When Hf$_{0.5}$Zr$_{0.5}$O$_2$ (polar orthorhombic, No. 29) doped with Y on 6.25% of cation sites and F on 3.12% of anion sites (zero external stress, single Hf$_{15}$Zr$_{15}$Y$_2$O$_{62}$F$_2$ SQS cell, lowest-lying free (unconstrained) switching path found, 32-f.u. cell) is calculated with r2SCAN+rVV10, the volume per cation site at the transition state is 33.61 Å^3 and the calculated E$_{gap}$ (at the transition state) is 4.62 eV. We ran transition-state theory on optB88-vdW//r2SCAN+rVV10 on (cyclopentadienyl)tris(dimethylamido)hafnium adsorbed on a full inhibitor layer of (dimethylamino)trimethylsilane (bound by SiMe3(NMe2) → SiC5H14N* + ½ H2; 2.0 per nm²), less one molecule per cell, on clean W(110) (1.48 nm² surface unit cell, gas-phase pressure of 10 Pa) (remark: not checked against measurements; with estimated vibrations) and found that its log₁₀ of the equilibrium fractional surface coverage of the undissociated molecule at 250 °C, reactions excluded is -1.0. We ran scalar-relativistic CCSD(T) on an isolated system of one neutral oxygen atom and one neutral potassium atom (lowest state found, referenced to the free atoms) (remark: not checked against measurements) and found that its pair potential V(r) at r = 0.1 Å is 11206.8 eV, its pair potential V(r) at r = 0.125 Å is 7870.5 eV, its pair potential V(r) at r = 0.15 Å is 5809.0 eV, its pair potential V(r) at r = 0.2 Å is 3432.4 eV, its pair potential V(r) at r = 0.25 Å is 2160.7 eV and its pair potential V(r) at r = 0.3 Å is 1433.0 eV. We ran DFT (r2SCAN) on a Ga atom (bonded to 4 O at 1.81 to 1.85 Å) in non-crystalline InGaZnO$_4$ (defect-free, melt-quenched sample 6) (remark: such values missed their lab check; a learned potential made the glass) and found that its ⁷¹Ga QCC (C_Q) is 8.2 MHz and its asymmetry η$_Q$ of the quadrupole coupling tensor is 0.81.